Calculated properties

PBEsol on HSE06 geometries predicts that a Pd dopant on a Ga site (Pd_Ga) in hexagonal GaN (charge 0, spin 3/2, about C3v symmetry, nucleus: Ga with 4 N at 1.95 to 1.96 Å, 5.18 Å from the atom with the most spin) (remark: the isotropic part lacks core polarization) has an isotropic ⁶⁹Ga hyperfine coupling a of -1.88 MHz and an axial ⁶⁹Ga hyperfine coupling b (A∥ = a + 2b) of 0.16 MHz.

rev-vdW-DF2//r²SCAN+rVV10 predicts that the reaction Ga-N-H* + BCl3 → Ga-N-BCl2* + HCl (next cycle's ligand exchange; following N-H* + GaMe3 → N-GaMe2* + CH4 and then N-GaMe2* + NH3 → N-GaMe(NH2)* + CH4 and then N-GaMe(NH2)* + NH3 → N-Ga(NH2)2* + CH4; the grafted Ga is bonded to one N and one NH2 of the surface) on β-Si3N4(0001) slab with 6.0 NH2 and 6.0 NH surface sites per nm² (A_cell = 1.50 nm²) (remark: r2SCAN+rVV10 missed its lab check on barriers) has an activation barrier (from the adsorbed state) of 0.87 eV, a transition-state energy (relative to the separated reactants) of -1.23 eV, a reverse barrier (from the adsorbed products) of 0.03 eV and an overall barrier (largest rise from any state to a later one, desorption included) of 1.43 eV.

rev-vdW-DF2 gives the elementary step CH3OH* → CH2OH* + H* on CO-covered Ir(211) with 9.1 preadsorbed CO per nm² (slab cell with a surface area of 1.09 nm²) (remark: this method missed its lab check on clean surfaces' barriers) an activation barrier from the adsorbed reactant of 0.93 eV, an energy of the transition state relative to the gas-phase reactant of 0.30 eV and an energy of the transition state less that on the clean surface, both relative to the gas of 0.76 eV.

LAK on r²SCAN geometries gives an O atom (neighbours Ga at 1.84 Å (which has 4 O), Ga at 1.86 Å (3 O), Zn at 2.00 Å (4 O); 2.42 Å from the defect) at an O vacancy holding one H (charge 0; as H on metal; the missing O was bonded to 2 Ga and 1 Zn; nearest metals Ga at 1.8 Å, Zn at 2.0 Å, Ga at 2.2 Å, Ga at 2.6 Å and Ga at 2.8 Å) in gallium zinc oxide (amorphous, 5 Ga per 1 Zn) (remark: not checked against measurements; a learned potential made the glass; it may ionize in a larger cell; this form is never the stable one in HSE06) an isotropic ¹⁷O hyperfine coupling of -47.3 MHz, a principal ¹⁷O hyperfine value (smallest in size) of -38.1 MHz, a principal ¹⁷O hyperfine value (middle in size) of -38.3 MHz and a principal ¹⁷O hyperfine value (largest in size) of -65.4 MHz.

DD-PBE0 on HSE06 geometries gives a W dopant on an Al site (W_Al) in wurtzite AlN (charge 0, spin 3/2, about Cs symmetry, nucleus: Al with 4 N at 1.86 to 1.90 Å, 3.31 Å from the atom with the most spin, mean of 2 alike) (remark: the ground state is unsure; the isotropic part lacks core polarization) an isotropic ²⁷Al hyperfine coupling a of 6.75 MHz and an axial ²⁷Al hyperfine coupling b (A∥ = a + 2b) of 0.49 MHz.

r²SCAN+rVV10 predicts that a free-standing (011) film of 12 cation layers cut from polar orthorhombic (Pca21) HfO2 (polar axis c, with 1 × (OH⁻ added on the positive face and H⁺ added on the negative face) per 37 Å² cell) (remark: not checked against measurements; the bare film is only metastable; sensitive to the arrangement of H) has a change in ionisation energy from the bare film (from the bulk band edge, mean of both faces) of 0.39 eV.

PBEsol on r²SCAN+rVV10 geometries gives perovskite BaTiO3 with 1 Ta for Ti and 1 N for O in 8 formula units (lowest arrangement found, stress-free, space group Cm, pseudocubic axes a ≤ b ≤ c) (remark: not checked against measurements) a mean Born effective charge of N along a of -2.26 e, a mean Born effective charge of N along b of -2.26 e and a mean Born effective charge of N along c of -6.61 e.

HSE06 (relaxed in HSE06) gives fluorine substituting for oxygen in amorphous indium gallium zinc oxide (In:Ga:Zn = 10:1:1) (O site originally coordinated by three In atoms at 2.01, 2.12 and 2.14 Å) (remark: a learned potential made the glass; not checked against measurements; one site in one model) a Fermi level, counted upwards from the conduction band minimum, at which the ion takes two electrons and parts into a neutral O vacancy and a distant ion (charge +1) of 0.54 eV.

CCSD(T) with measured sublimation enthalpies and rev-vdW-DF2's formation energy of the solid predicts that MoSi2(s) growth from the gas-phase reactants MoO2Cl2 + 5 Si2Cl6 + 2 H2 with 8 SiCl4 and 2 H2O as gaseous by-products has a reaction enthalpy at 298 K of -4.77 eV.

DD-r²SCAN gives a C–Cl defect pair (C_O–Cl_O) in alpha-Al2O3 [R-3c, #167] (lowest-energy configuration for each charge state) (remark: the supercell may bias an open shell's anisotropy; not checked against measurements) a lowest principal value of the elastic dipole (positive if it expands the crystal) (charge 0) of 21.5 eV, a middle principal value of the elastic dipole (positive if it expands the crystal) (charge 0) of 30.7 eV and a highest principal value of the elastic dipole (positive if it expands the crystal) (charge 0) of 37.8 eV.

one-shot HSE06 on r²SCAN+rVV10 orbitals and geometries predicts that a Pca2_1 ZrO2 (010) slab in vacuum (2 cation layers) (polarization along c, fluorine substituted for oxygen 2:1 on both surfaces, 2 O replaced per surface per 27 Å² cell) (remark: this method missed its lab check; it may have no barrier to the lower form; only metastable; the k-mesh can miss a band edge) has an ionisation energy (from the bulk band edge, mean of both faces) of 10.64 eV.

LAK with a full core hole on r²SCAN geometries gives an O atom (of a hydroxyl; neighbours Zn at 2.02 Å (which has 4 O), In at 2.15 Å (6 O), In at 2.46 Å (6 O); H at 0.969 Å; 0.97 Å from the defect) at interstitial H (charge +1; as a hydroxyl; nearest metals Zn at 2.4 Å, In at 2.6 Å, In at 2.7 Å, In at 2.8 Å and In at 2.8 Å) in amorphous InGaZnO4 (cooled at 3 K/ps) (1 eV broadening, energy scale calibrated to ZnO's measured peak) (remark: not checked against measurements; a learned potential made the glass) a peak cross-section of the O K-edge absorption (1st of 2 peaks) of 1.43 Mb and a peak cross-section of the O K-edge absorption (2nd of 2 peaks) of 0.74 Mb.

LC-ωPBE-D3(BJ)/SMD//B3LYP-D4 gives the aqueous reaction Ti(OH)3-OSi(OH)3 + H3PO4 (Ti–O cleavage, Ti silicate cluster model) (microsolvated by 3 extra waters, 1 mol/L etchant, metal binds the entering ligand first) (remark: this method missed its lab check; the metal has fewer neighbors than in many solids, so may react far more easily than its film; the metal may hold too few waters; ωB97M-V's barriers on metals are below measured ones; forms with a further bridge, which can be much lower, were left out) a Gibbs energy barrier at 25 °C (largest rise from the reactants or any minimum reached first) of 42.5 kJ/mol and a log10 of the Eyring rate per bond in s⁻¹ (25 °C, 1 mol/L of etchant) of 5.3.

ωB97M-V//ωB97X-D3(BJ) predicts that the reactant complex of the gas-phase ligand exchange NbH3Cp2 + AlCl3 → NbH2Cp2Cl + AlHCl2 (singlet) (remark: not checked against measurements) has an enthalpy at 298 K relative to the separated reactants of -129.4 kJ/mol.

r²SCAN predicts that BAs (F-43m) at 6.25% S occupancy of the As site (2.3×10²¹ S atoms per cm³) (without spin-orbit coupling, periodic arrangement of neutral dopant atoms, undoped bulk r2SCAN cell dimensions) (remark: the same calculation in HSE06 missed its lab check) has a calculated change in the band gap (undoped host with as many electrons in jellium) of -0.019 eV, an optical effective mass (undoped host with as many electrons in jellium) of 0.404 m_e and a unscreened plasma energy (undoped host with as many electrons in jellium) of 2.79 eV.

ωB97M-V//ωB97X-D3(BJ) gives gas-phase Ir(hfac)(CO)2 + HCl ⟶ IrCl(CO)2 + Hhfac (Hhfac: hexafluoroacetylacetone (enol), hfac: hexafluoroacetylacetonate) (remark: this method missed its lab check on transition metals' reaction enthalpies) a reaction enthalpy at 298 K of 90.3 kJ/mol, a Gibbs energy of reaction at 100 °C and 1 bar of 68.2 kJ/mol, a Gibbs energy of reaction at 200 °C and 1 bar of 62.0 kJ/mol, a Gibbs energy of reaction at 300 °C and 1 bar of 56.0 kJ/mol and a Gibbs energy of reaction at 400 °C and 1 bar of 50.0 kJ/mol.